{"formula": "Rb₂Cu(H₂P₂O₇)₂·2H₂O", "sg": "P1̄", "xc": "DFT-r2SCAN", "rms displacement along one axis at 0 K (Rb) [Å]": 0.057, "rms displacement along one axis at 0 K (Cu) [Å]": 0.047, "rms displacement along one axis at 0 K (H) [Å]": 0.135, "rms displacement along one axis at 0 K (P) [Å]": 0.047, "rms displacement along one axis at 0 K (O) [Å]": 0.070}
{"formula": "ilmenite AgSbO3", "sg": "R-3", "xc": "DFT-HSE06", "electronic permittivity": 3.93, "refractive index": 1.98, "birefringence": 0.054, "reflectance below the gap": 0.108, "electronic polarisability [Å³ per formula unit]": 8.14}